Calculated properties

Within scalar-relativistic LDA, a single gas-phase pair of neutral Mo and Ta atoms (lowest electronic state found, relative to the separated-atom limit) (remark: not checked against measurements; lacks spin-orbit coupling, which matters here) is found to have an interaction energy at a separation of 1.1 Å of 121.2 eV, an interaction energy at a separation of 1.2 Å of 70.07 eV, an interaction energy at a separation of 1.3 Å of 38.72 eV, an interaction energy at a separation of 1.4 Å of 19.43 eV, an interaction energy at a separation of 1.5 Å of 7.743 eV and an interaction energy at a separation of 1.6 Å of 0.928 eV. Within RPBE//rev-vdW-DF2, the reaction Al(iPr-amd)(CH3)2* → Al(iPr-amd)(CH3)* + CH3* on Al-terminated θ-CuAl2(001) (iPr-amd: N,N'-diisopropylacetamidinate) (remark: this method puts whole depositions too far uphill) is found to have a reaction energy with each species adsorbed separately of -0.47 eV. a Si dangling bond (backed by three Si) near the interface of HfO2/SiO2 on Si(001) (model 2) (0.6 Å into the Si from interface 1, the upper (001) face of Si against SiO2, total charge 0, reaction: Si• + H2 → Si-H + H) was studied in RPBE + transition-state theory with a kT/h prefactor (remark: one path at one site in one model; the same calculation in HSE06 missed its lab check), where its log10 of the forward rate constant (s⁻¹) from the ZPE-corrected barrier at 125 °C equals -1.8 and its log10 of the forward rate constant (s⁻¹) from the ZPE-corrected barrier at 400 °C equals 4.5. Within transition-state theory on r2SCAN+rVV10, the reaction Si-N + H2O → Si-OH + H-N of one molecule with one Si-N bond in vitreous Hf2Si2O5N2 (one site chosen for a low TS energy: bond length 1.69 Å, Si under attack bound to 3 O and 1 N, departing N bound to 1 Si and 3 Hf at 95°, 97° and 138° from the bond) (remark: not checked against measurements; a learned potential made the glass; other bonds change too; the search is unsure in glasses with a metal; the attacked bond doesn't fully break; no tunnelling or back reaction) is found to have a log10 of the reaction rate per bond in s⁻¹ at 400 °C, in equilibrium with the gas at 1 bar of 4.7 and a log10 of the reaction rate per bond in s⁻¹ at 900 °C, in equilibrium with the gas at 1 bar of 4.9. Within ωB97M-V//ωB97X-D3(BJ), H⁺ fragment ion production via e⁻ + CF3OCH3 → CF3OCH2 + H⁺ + 2e⁻ in the gas phase (parent molecule: methyl trifluoromethyl ether) is found to have a thermodynamic threshold energy at 0 K of 17.71 eV. Within transition-state theory on HSE06-D3(BJ)//r2SCAN+rVV10, the reaction Si3H8(g) + H* → SiH3* + Si2H6(g) (exchange with a surface group; the molecule's Si atom gives one of its own H atoms to the leaving group, and takes the surface's) at a surface Si atom on H/Si(001)-(2×1) with one subsurface P atom under the active site (2.36 nm² surface cell) (remark: not checked against measurements; its electronic state is in doubt; other bonds change too) is found to have a log10(k/s⁻¹) from the adsorbed state at 800 °C of 6.0 and a log10(k/s⁻¹) from the adsorbed state at 1000 °C of 7.3. a layer of surface-bound NH on (131)-oriented C54-TiSi2 with silicon–titanium termination (unit cell with a < b < c) (surface cell area 1.11 nm²) was studied in rev-vdW-DF2 (remark: not checked against measurements; the surface itself rearranges), where its integral formation energy per adsorbate at 10.9 nm⁻², NH3(g)/H2(g) references equals -0.65 eV, its integral formation energy per adsorbate at 12.7 nm⁻², NH3(g)/H2(g) references equals -0.58 eV, its integral formation energy per adsorbate at 14.5 nm⁻², NH3(g)/H2(g) references equals -0.49 eV and its integral formation energy per adsorbate at 16.3 nm⁻², NH3(g)/H2(g) references equals -0.42 eV. Within LAK on r2SCAN geometries, an O atom (neighbours Ga at 1.82 Å (which has 4 O), Zn at 1.95 Å (4 O), In at 2.08 Å (5 O); 3.28 Å from the defect) at an O vacancy (charge +1; the missing O was bonded to 2 In, 1 Ga and 1 Zn; nearest metals Ga at 2.1 Å, In at 2.1 Å, Zn at 2.6 Å, In at 2.6 Å and Zn at 3.5 Å) in amorphous InGaZnO4 with a low mass density of 4.75 g cm⁻³ (remark: not checked against measurements; a learned potential made the glass; this form is never the stable one in HSE06) is found to have a ¹⁷O Fermi contact term of -59.8 MHz, a ¹⁷O hyperfine tensor eigenvalue closest to zero of -52.6 MHz, a ¹⁷O HFC tensor principal value of intermediate magnitude of -52.8 MHz and a principal ¹⁷O hyperfine coupling constant of largest magnitude of -74.0 MHz. the reaction Ru(Me-amd)(CO)2* → Ru(CO)2* + Me-amd* on Ru/Si-terminated CsCl-type RuSi(110) (Me-amd: N,N'-dimethylacetamidinate) was studied in harmonic transition-state theory on optB88-vdW//rev-vdW-DF2 (remark: the same calculation in rev-vdW-DF2 missed its lab check on barriers; the saddle has no imaginary mode on a rigid slab; the surface itself rearranges), where its 200 °C forward rate constant, log10(k/s⁻¹) equals 8.9, its 300 °C forward rate constant, log10(k/s⁻¹) equals 9.8, its 400 °C forward rate constant, log10(k/s⁻¹) equals 10.3 and its log10 k_b (s⁻¹ per site, unit coverages) at 300 °C equals 10.2. Within scalar-relativistic r2SCAN, a single gas-phase pair of neutral Kr and La atoms (lowest-lying electronic state obtained) is found to have an energy gap between the two lowest electronic configurations found at 1.1 Å of 0.31 eV, an energy gap between the two lowest electronic configurations found at 1.2 Å of 0.02 eV, an energy gap between the two lowest electronic configurations found at 1.3 Å of 0.15 eV, an energy gap between the two lowest electronic configurations found at 1.4 Å of 0.45 eV, an energy gap between the two lowest electronic configurations found at 1.5 Å of 0.49 eV and an energy gap between the two lowest electronic configurations found at 1.6 Å of 0.06 eV. The 13 O atoms (those within 4 Å of the defect) at an O vacancy holding one H (charge -1; as H on metal; the missing O was bonded to 3 In and 1 Ga; nearest metals Ga at 1.7 Å, In at 2.4 Å, In at 2.6 Å, In at 2.9 Å and In at 3.4 Å) in amorphous In-Ga-Zn oxide (In:Ga:Zn = 3:1:1) was studied in r2SCAN meta-GGA (remark: not checked against measurements; a learned potential made the glass; it may ionize in a larger cell; metals trap two of the electrons, and in HSE06 such forms are almost never as stable as charge +1; includes a lasting rearrangement of the glass; without the cell's charged background, about 0.2 eV higher per unit of positive charge), where its mean initial-state ΔE_B(O 1s) relative to the same atoms with no defect equals -0.17 eV. Interstitial rhenium in diamond cubic Si (space group Fd-3m) (charge state 0, S = 1/2, approximate D_2 symmetry) was studied in PBEsol on HSE06 geometries (remark: not a gapped ground state in this method; sensitive to the k-mesh), where its N↑ − N↓ summed over all Re atoms equals 0.17 electrons and its N↑ − N↓ summed over all Si atoms equals 0.83 electrons. A chromium substitutional on indium in bixbyite In2O3 (charge +1, spin 1, on the In site with 6 O at a mean 2.19 Å, about C2 symmetry, nucleus: In with 6 O at 2.16 to 2.30 Å, 3.79 Å from the atom with the most spin, mean of 2 alike) was studied in r2SCAN on HSE06 geometries, where its C_Q(¹¹⁵In) equals 161 MHz and its net spin within the atom's Voronoi cell equals 0.001 electrons. The initial uptake of TaCl5 after the inhibitor butanethiol (100 Pa; a layer with a one-molecule gap in each cell wherever it stays) on bare copper(111) versus amorphous SiO2, OH coverage 4.1 nm⁻² (precursor partial pressure 10 Pa) was studied in transition-state theory on rev-vdW-DF2//r2SCAN+rVV10 (no better than guessing on published processes) (remark: this method missed its lab check on sticking probabilities; first steps on ideal surfaces, not a film's selectivity; one patch of a glass that a learned potential made; the limits are for a further step that takes 1 s or no time; the slab has a lower form; this approach missed its lab check on selectivity), where its lower bound on the orders of magnitude by which uptake is faster on Cu(111) than on SiO2 at 250 °C equals -22.3 and its upper limit of log10 of the uptake rate on Cu(111) over that on SiO2 at 250 °C equals -10.7. Within r2SCAN-D4//ωB97X-D3(BJ), the gas-phase dissociation InMe2(CH2Ph) → InMe(CH2Ph) + CH3 (remark: not checked against measurements) is found to have a ΔE_diss(0 K) of 2.33 eV. gas-phase AsFBr2 fragmenting into AsBr2 and atomic fluorine was studied in r2SCAN-D4//ωB97X-D3(BJ) (remark: not checked against measurements), where its ΔE_diss(0 K) equals 4.41 eV.